Simulation summary

At the MS0 level, Ce₂Cl₅O₂ (Cmmm) shows an electronic DOS in a window of about ±0.2 eV centered on the Fermi energy of 0.735 states/eV per atom.

At the DFT (r2SCAN) level, the Ru-Pt-Ni compound Ru₃Pt₂Ni (P3m1) shows an electronic DOS in a window of about ±0.2 eV centered on the Fermi energy of 1.207 states/eV per atom.

According to hybrid DFT (HSE06), TiNi5 (Cmmm) (-0.75% biaxial strain in the (001) plane) has an electronic DOS in a window of about ±0.2 eV centered on the Fermi energy of 0.451 states/eV per atom, a ΔE vs. the undeformed cell of 1.102 meV per atom and an average of the two in-plane principal stresses (tension taken as positive) of -2.093 GPa.

According to MN15-L, niobium cobalt nickel silicide (Nb₃CoNi₂Si₃) (P3m1) (cell parameters taken from V₃CoNi₂Si₃) has an electronic DOS in a window of about ±0.2 eV centered on the Fermi energy of 0.423 states/eV per atom.

At the DFT (PBEsol) level, rock-salt vanadium nitride (Fm3̄m) (pressure: 16 GPa) shows an electronic DOS in a window of about ±0.2 eV centered on the Fermi energy of 0.741 states/eV per atom and a mean Fermi speed of 4.847 10⁵ m/s.

At the hybrid DFT (HSE06) level, AgS₂Te (Pmn2₁) (under biaxial strain of +2% in the (010) plane) shows an electronic DOS in a window of about ±0.2 eV centered on the Fermi energy of 0.123 states/eV per atom, a ΔE vs. the undeformed cell of 2.519 meV per atom and an average of the two in-plane principal stresses (tension taken as positive) of 0.742 GPa.

At the DFT (r2SCAN) level, the Mn-Pd compound MnPd₅ (Cmmm) shows an electronic DOS in a window of about ±0.2 eV centered on the Fermi energy of 0.791 states/eV per atom, a spin polarization P close to the Fermi level of -15.17 % and a largest atomic spin magnetic moment of 4.020 μB.

At the HSEsol level, InAl3N2P2 (Cmm2) shows an electronic DOS in a window of about ±0.2 eV centered on the Fermi energy of 0.047 states/eV per atom.

According to DFT-LDA, AlB₃N₃Sb (P6̄m2) (cell parameters taken from AlB₃N₃As) has an electronic DOS in a window of about ±0.2 eV centered on the Fermi energy of 0.107 states/eV per atom.

According to hybrid DFT (HSE06), Ca5Cd4Al (P4/mmm) (remark: doubtful) has an electronic DOS in a window of about ±0.2 eV centered on the Fermi energy of 0.502 states/eV per atom.

At the DFT (r2SCAN) level, CNZr₄ (Cmmm) shows an electronic DOS in a window of about ±0.2 eV centered on the Fermi energy of 0.570 states/eV per atom.

According to rSCAN, iron nickel selenide (FeNiSe) (P3̄m1) has an electronic DOS in a window of about ±0.2 eV centered on the Fermi energy of 0.564 states/eV per atom, a spin polarization P close to the Fermi level of 4.79 % and a largest atomic spin magnetic moment of 2.939 μB.

At the DFT (r2SCAN) level, the Co-Pt-Cu-Al compound CoPtCuAl₃ (Pmm2) shows an electronic DOS in a window of about ±0.2 eV centered on the Fermi energy of 0.516 states/eV per atom, a spin polarization P close to the Fermi level of -39.71 % and a largest atomic spin magnetic moment of 1.946 μB.

At the DFT-LDA level, silver antimony telluride (Amm2) shows an electronic DOS in a window of about ±0.2 eV centered on the Fermi energy of 0.432 states/eV per atom and a mean Fermi speed of 6.589 10⁵ m/s.

At the OFR2 level, the Co-Ni-Ag compound Co₂NiAg₃ (P3m1) (under biaxial strain of +2% in the (0001) plane) shows an electronic DOS in a window of about ±0.2 eV centered on the Fermi energy of 0.880 states/eV per atom, a spin polarization P close to the Fermi level of -64.27 % and a largest atomic spin magnetic moment of 1.874 μB.

At the DFT-LDA level, GeSc₄Se₃ (Cmmm) shows an electronic DOS in a window of about ±0.2 eV centered on the Fermi energy of 0.452 states/eV per atom.

According to DFT-LDA, the Al-Rh compound AlRh (C2/m) (cell parameters taken from AlCu) has an electronic DOS in a window of about ±0.2 eV centered on the Fermi energy of 0.505 states/eV per atom.

According to hybrid DFT (HSE06), the Sc-Pd-Ag compound Sc₂Pd₃Ag (P4mm) (under biaxial strain of +2% in the (001) plane) has an electronic DOS in a window of about ±0.2 eV centered on the Fermi energy of 0.382 states/eV per atom.

According to DFT (r2SCAN), the Mg-Pd-Ga compound Mg₃Pd₄Ga₂ (P3̄m1) (under biaxial strain of +2.4% in the (0001) plane) has an electronic DOS in a window of about ±0.2 eV centered on the Fermi energy of 0.345 states/eV per atom and an average of the two in-plane principal stresses (tension taken as positive) of 4.968 GPa.

According to WC, ruthenium germanide (Ru₃Ge) (Fm3̄m) (cell parameters taken from Co₃Ge) has an electronic DOS in a window of about ±0.2 eV centered on the Fermi energy of 1.340 states/eV per atom and a mean Fermi speed of 2.416 10⁵ m/s.

According to mBEEF, gold germanide (AuGe₄) (Ccce) (biaxially strained by +2.4% in the (010) plane, cell otherwise fixed) has an electronic DOS in a window of about ±0.2 eV centered on the Fermi energy of 0.370 states/eV per atom, a ΔE vs. the undeformed cell of 18.23 meV per atom and an average of the two in-plane principal stresses (tension taken as positive) of 3.494 GPa.

According to PBEsol+D3(BJ), Bi₂GaSbTe₆ (R3m) has an electronic DOS in a window of about ±0.2 eV centered on the Fermi energy of 0.142 states/eV per atom.

At the optB88-vdW level, Sn3S4Te2 (P-3m1) shows an electronic DOS in a window of about ±0.2 eV centered on the Fermi energy of 0.284 states/eV per atom.

At the PBEsol+D3(BJ) level, the U-Pd-Ga compound UPd₂Ga₃ (P6/mmm) (remark: not the ground state) shows an electronic DOS in a window of about ±0.2 eV centered on the Fermi energy of 1.499 states/eV per atom, a spin polarization P close to the Fermi level of 75.52 % and a largest atomic spin magnetic moment of 2.044 μB. In experiments on UPd2Ga3 (BaB2Pt3 type, P63/mmc), the ordered moment is 0.5 μB (for U, neutron diffraction).

At the OFR2 level, tantalum digermanide (I4/mmm) shows an electronic DOS in a window of about ±0.2 eV centered on the Fermi energy of 0.271 states/eV per atom, a mean Fermi speed of 7.996 10⁵ m/s and a structural energy difference relative to the P6222 form of 46.42 meV per atom.

At the DFT (r2SCAN) level, silver copper lead selenide (Ag₂CuPbSe₄) (I4̄) shows an electronic DOS in a window of about ±0.2 eV centered on the Fermi energy of 0.554 states/eV per atom.

At the DFT-LDA level, SnSi3C2Ge2 (Cm) (at 1.5 GPa) shows an electronic DOS in a window of about ±0.2 eV centered on the Fermi energy of 0.238 states/eV per atom.

At the DFT (PBEsol) level, the W-Ru-Ir compound W₂Ru₅Ir (Amm2) shows an electronic DOS in a window of about ±0.2 eV centered on the Fermi energy of 0.856 states/eV per atom, an isotropic shear modulus μ (Hill approximation) of 201.9 GPa, an E_Hill of 507.9 GPa, a polycrystalline Poisson's ratio ν (Hill average) of 0.258, a vL (polycrystal) of 6.245 km s⁻¹ and a polycrystalline shear wave velocity of 3.566 km s⁻¹.

According to DFT-LDA, iridium nickel indium carbide (Ir₂Ni₄In₂C) (P4/mmm) has an electronic DOS in a window of about ±0.2 eV centered on the Fermi energy of 0.403 states/eV per atom.

At the hybrid DFT (HSE06) level, Cr2AuN (Pmmn) (remark: not the ground state; doubtful) shows an electronic DOS in a window of about ±0.2 eV centered on the Fermi energy of 0.598 states/eV per atom.

At the DFT (r2SCAN) level, tantalum vanadium germanide (TaV₂Ge₂) (P4/mbm) (uniaxial ε_[100] = +2%, ε⊥ = 0) shows an electronic DOS in a window of about ±0.2 eV centered on the Fermi energy of 0.695 states/eV per atom, a ΔE vs. the undeformed cell of 1.210 meV per atom and an applied uniaxial stress (σ > 0 for tension) of 3.052 GPa.

At the DFT (PBEsol) level, indium gallium arsenide (In₂GaAs₃) (Immm) shows an electronic DOS in a window of about ±0.2 eV centered on the Fermi energy of 0.553 states/eV per atom.